{"compound": "cubic Ir3Sn7", "space_group": "Im-3m", "system": "platinum atom occupying an iridium lattice site (PtIr), 1 in 12", "method": "r²SCAN", "substitutional energy [eV]": 0.29}
{"compound": "rhombohedral GeSb2Te4", "space_group": "R3m", "system": "cadmium atom occupying an antimony lattice site (CdSb) (site 1 of 2), 1 in 8", "method": "vdW-DF-cx", "remark": "doubtful: it includes the strain energy of another functional's geometry", "substitutional energy [eV]": -0.30}
{"compound": "orthorhombic ordered Sn0.25Si0.75(010) slab", "space_group": "Imm2", "system": "13.2 Å film, hydrogen-capped", "method": "r2SCAN+rVV10", "electron affinity [eV]": 3.93}
{"compound": "AgTl2VCl6", "system": "(10-10) film, about 12 Å thick (on the ordered crystal's own axes), with I for the outermost Cl", "method": "r²SCAN", "magnetic moment per atom [μB per atom]": 0.20}
{"compound": "orthorhombic ordered Ga0.8Al0.2As(100) slab", "space_group": "Imm2", "system": "8.1 Å film", "method": "MACE-MPA-0 (machine-learned potential)", "specific surface energy [J m-2]": 0.58}
{"compound": "orthorhombic Cs2AuBi", "space_group": "Cmcm", "system": "neutral cesium vacancy (VCs), 32-atom cell", "method": "PBEsol0", "computed width of the largest electronic gap close to EF [eV]": 1.188, "M_tot per cell [μB]": 1, "max. atomic spin moment ms [μB]": 0.129}
{"compound": "monoclinic InZrF5", "space_group": "Cm", "method": "GGA-PBEsol", "remark": "doubtful", "direction-averaged hole mass mh (harmonic mean) [mₑ]": 1.372}
{"compound": "CdBiS2Cl", "space_group": "C2/m", "system": "(010) surface, 7.9 Å film", "method": "HSE", "specific surface energy [J m-2]": 0.27}